Simulation summary

When TiCoGe (space group Pnma) is calculated with DFT-r2SCAN, the net magnetization is 0.28 μ_B/atom.
When Y2Ti3Si4 (space group P21/c) is calculated with DFT-r2SCAN, the V/N is 17.9 Å3/atom.
When SrAu4Ga8Si (space group P4mm) is calculated with DFT-r2SCAN, the real part ε1 of the complex permittivity for 633 nm light is -4.3 and the imaginary part of the dielectric function at 633 nm is 22.
We ran DFT-r2SCAN on Y2Ir3PtSi4 (space group P-4m2) and found that its Ir–Si nearest-neighbor distance is 2.34 Å, its Pt–Si nearest-neighbor distance is 2.46 Å and its Y–Ir nearest-neighbor distance is 3.10 Å.
When Ba2CdBi2 (space group Cmc2_1) is calculated with r2SCAN+rVV10, the ΔEf is -0.95 eV/atom.
We ran DFT-HSE06 on orthorhombic perovskite NdCoO3 (remark: 4f levels left out) and found that its calculated minimum direct band gap is 2.90 eV.
When AgAl2Se4 (space group I-4) is calculated with r2SCAN+rVV10, the Bader partial charge averaged over Ag sites is 0.39 e, the Bader partial charge averaged over Al sites is 2.22 e and the Bader partial charge averaged over Se sites is -1.20 e.
We ran DFT-r2SCAN on Ni2IrPdAl4 (space group R-3m) and found that its ΔEf is -0.79 eV/atom.
When TaFe2Ru (space group F-43m) is calculated with DFT-r2SCAN, the net magnetization is 1.24 μ_B/atom.
When CrTiF6 (space group P-1) is calculated with r2SCAN+U, the EFG Vzz (Cr) is -1.23 ×10²¹ V/m², the quadrupole asymmetry parameter for chromium is 0.18, the Cr quadrupolar coupling constant CQ (absolute value) is 4.48 MHz, the position of the highest-frequency peak in the chromium NQR spectrum is 2.25 MHz, the EFG Vzz (Ti) is 8.79 ×10²¹ V/m² and the quadrupole asymmetry parameter for titanium is 0.20.
We ran r2SCAN+rVV10 on LiBH4·H2O (space group P2_1/c) and found that its electron effective mass parallel to the layers is 0.66 m_e, its electron DOS effective mass is 0.65 m_e, its effective density of states for electrons at T = 300 K is 1.3e+19 cm⁻³, its E_CB2 − E_CB1 is 0.47 eV, its effective mass of a hole (m*h) is 9.0 m_e and its in-plane hole effective mass is 12 m_e.
We ran r2SCAN shifted to the HSE06 gap on Ba2(CO3)F2 (space group Pbcn) and found that its E_onset (direct absorption, α = 1/μm) is 7.13 eV, its calculated excess of the optical onset over the energy gap is 0.28 eV, its E_onset (direct absorption, α = 10/μm) is 8.28 eV, its α_direct at λ = 589 nm is 0.00 per μm and its ideal solar cell efficiency for a 0.5 μm thick absorber with direct absorption only is 0.0 %.